1. Ni7Ag [Fm-3m]: PBEsol E_form 0.14 eV/atom
2. NaCl-type strontium sulphide: PBE+D3(BJ) (remark: doubtful: it includes the strain energy of another functional's geometry) E_form -2.35 eV/atom [lab value: formation enthalpy -469 kJ/mol (293 K)]
3. Si4TaW [Cmmm]: PBEsol E_form -0.48 eV/atom
4. RbNiCl3 (rubidium nickel chloride) [P6_3/mmc]: rSCAN (remark: doubtful: it includes the strain energy of another functional's geometry) E_form -1.54 eV/atom
5. MoN2Ta [P-3m1]: PBEsol (remark: doubtful: it includes the strain energy of another functional's geometry) E_form -0.88 eV/atom
6. Pb3STe2 [P-3m1]: PET-MAD-S 1.6 (machine-learned potential) E_form -0.57 eV/atom
7. As3F4H16P [Cm]: r²SCAN+D3(BJ)-ATM (remark: doubtful: it includes the strain energy of another functional's geometry) E_form -0.46 eV/atom
8. Al2NbNi [I-4m2]: PBEsol (remark: doubtful: it includes the strain energy of another functional's geometry) E_form -0.27 eV/atom
9. In2NP [P3m1]: PET-OMat-S (machine-learned potential) E_form 0.07 eV/atom
10. Ge3Si2Sn [Pmn2_1]: PET-OMAD-S (machine-learned potential) E_form 0.05 eV/atom
11. alpha-SnO [P4/nmm]: PBE+D3(BJ) E_form -1.31 eV/atom [lab value: formation enthalpy -285.8 kJ/mol (romarchite)]
12. TaV2MoO6 [R3]: r²SCAN+rVV10 (remark: doubtful: it includes the strain energy of another functional's geometry) E_form -2.41 eV/atom
13. O6SbSr2V [Amm2]: PBEsol E_form -2.33 eV/atom
14. Ca6GeO2Sn [Fm-3m]: r²SCAN+rVV10 (remark: doubtful: it includes the strain energy of another functional's geometry) E_form -1.80 eV/atom
15. CdCl2 [R-3m], sheet, 1 layer: LDA E_form -1.22 eV/atom
16. Au2I2P3Te [Pm]: PET-OMat-S (machine-learned potential) E_form 0.04 eV/atom
17. In2GaAlSb4 [P3m1]: MACE-MPA-0 (machine-learned potential) E_form -0.13 eV/atom
18. Al3GaO8Zn2 [R-3m]: PBE+D3 (remark: doubtful: it includes the strain energy of another functional's geometry) E_form -2.47 eV/atom
19. N6NbTa3V2 [P3]: MACE-MPA-0 (machine-learned potential) E_form -0.96 eV/atom
20. GeSb2Te4 (GST124) [R3m]: rVV10 E_form -0.11 eV/atom [lab value: GeSb2Te4 (layered tetradymite-like, R-3m): formation enthalpy -0.1172 eV/atom (298 K, silver-saturated, extrapolated from 455-505 K, EMF of galvanic cells)]
21. ordered Ta0.5Nb0.5As [Cm]: LAK (remark: doubtful: it includes the strain energy of another functional's geometry) E_form -0.61 eV/atom
22. ordered In0.5Al1.5O3 [Cm]: SevenNet-0 (machine-learned potential) E_form -2.63 eV/atom
23. ILa5Sn3 [P6_3/mcm]: r2SCAN E_form -1.04 eV/atom
24. HfSnSe3Te [P3m1]: LDA E_form -0.71 eV/atom
25. Ge2S5Sc2 [P-3m1]: PBE (remark: doubtful: it includes the strain energy of another functional's geometry) E_form -1.12 eV/atom
26. Ir3RuSi8 [Cmmm]: PBEsol E_form -0.50 eV/atom
27. Ge5Si7 [P3m1]: PBE (remark: doubtful: it includes the strain energy of another functional's geometry) E_form 0.04 eV/atom
28. LiSSbSe [Pm]: PW91 E_form -0.65 eV/atom
29. C4Si3Ti [P3m1]: r²SCAN+rVV10 (remark: doubtful: it includes the strain energy of another functional's geometry) E_form -0.28 eV/atom
30. TaW3Mo2 [Cm]: optB88-vdW (remark: doubtful: it includes the strain energy of another functional's geometry) E_form -0.07 eV/atom
31. BaO6SrTiZr [F-43m]: PBEsol E_form -3.33 eV/atom
32. MoS4Sn [Cm]: PBE+D3(BJ) E_form -0.47 eV/atom